Calculated properties

In the lab, Pt (Fm-3m) shows a shear modulus of 62 GPa, a Young's modulus of 170 GPa (fcc), a C11 of 346.7 GPa (fcc, 298 K) and a C12 of 251 GPa (cubic, single crystal, 298 K). Calculations on Pt (platinum) with vdW-DF-cx yield a DOS within ~0.2 eV of E_F of 1.823 states/eV per atom, an average electron speed at the Fermi level of 4.288 10⁵ m/s, a Voigt–Reuss–Hill shear modulus of 63.67 GPa, a Hill Young's modulus E_H of 177.7 GPa, a single-crystal elastic constant C11 of 348.9 GPa and a single-crystal elastic constant C12 of 250.2 GPa.
With DFT (PBEsol), we obtain for NaBaCdSb (P4/nmm) (remark: doubtful) a DOS within ~0.2 eV of E_F of 0.341 states/eV per atom.